Crystal; Case; Functional; Remark; net energy of relocating that O atom into the electrode [eV]
Nb/o-Hf0.5Zr0.5O2/Nb stack in short circuit ((001)-oriented Pca2_1 film, (110)-oriented metal); 8 cation planes thick, ordered alloy, bcc Nb strained to fit the film, abrupt single-domain model, polarization counted from cubic fluorite, polarized from bottom to top, with one O moved from the film's outermost layer into the electrode at the bottom interface, one per 79 Å², neutral cell; RPBE on r2SCAN+rVV10 geometries; the same calculation in r2SCAN+rVV10 missed its lab check; 1.37
Hf/o-Hf0.5Zr0.5O2/Hf stack in short circuit ((001)-oriented Pca2_1 film, (0001)-oriented metal); 8 cation planes thick, ordered alloy, hcp Hf strained to fit the film, abrupt single-domain model, polarization counted from cubic fluorite, polarized from bottom to top, with one O moved from the film's outermost layer into the electrode at the bottom interface, one per 79 Å², neutral cell; r2SCAN+rVV10; "this method missed its lab check; the electrode is strained by up to 5.1%"; 0.18
MFM capacitor at V = 0 (film: Pca21 Hf0.5Zr0.5O2 (001), both electrodes: TaC (111) with Ta termination); 8 cation planes thick, ordered alloy, rock-salt TaC strained to fit the film, abrupt single-domain model, polarization counted from cubic fluorite, polarized from bottom to top, with one O moved from the film's outermost layer into the electrode at the bottom interface, one per 79 Å², neutral cell; r2SCAN+rVV10; this method missed its lab check; 7.19
Pt/o-ZrO2/Pt stack in short circuit ((001)-oriented Pca2_1 film, (110)-oriented metal); 8 cation planes thick, fcc Pt strained to fit the film, abrupt single-domain model, polarization counted from cubic fluorite, polarized from bottom to top, with one O moved from the film's outermost layer into the electrode at the bottom interface, one per 80 Å², neutral cell; PBEsol with a finer k-mesh on r2SCAN+rVV10 geometries; "the same calculation in r2SCAN+rVV10 missed its lab check; the electrode is strained by up to 5.3%; an electrode reconstructed; the defect may be spread over several sites"; 3.22
Ru/o-HfO2/Ru stack in short circuit ((001)-oriented Pca2_1 film, (0001)-oriented metal); 8 cation planes thick, hcp Ru strained to fit the film, abrupt single-domain model, polarization counted from cubic fluorite, polarized from bottom to top, with one O moved from the film's outermost layer into the electrode at the bottom interface, one per 79 Å², neutral cell; r2SCAN+rVV10; "this method missed its lab check; the electrode is strained by up to 6.4%; the moved atom left the layer that it was put in"; 3.40
Pd/o-Hf0.5Zr0.5O2/Pd stack in short circuit ((001)-oriented Pca2_1 film, (110)-oriented metal); 8 cation planes thick, ordered alloy, fcc Pd strained to fit the film, abrupt single-domain model, polarization counted from cubic fluorite, polarized from bottom to top, with one O moved from the film's outermost layer into the electrode at the top interface, one per 79 Å², neutral cell; LDA on r2SCAN+rVV10 geometries; "the same calculation in r2SCAN+rVV10 missed its lab check; an electrode reconstructed; the defect may be spread over several sites"; 3.51
shorted MFM stack of CoAl(110)/o-ZrO2(001) (Pca21)/CoAl(110); 8 cation planes thick, CsCl-type CoAl strained to fit the film, abrupt single-domain model, polarization counted from cubic fluorite, polarized from bottom to top, with one O moved from the film's outermost layer into the electrode at the bottom interface, one per 80 Å², neutral cell; LDA on r2SCAN+rVV10 geometries; "the same calculation in r2SCAN+rVV10 missed its lab check; the electrode is strained by up to 6.5%; an energy is sensitive to spin"; 2.97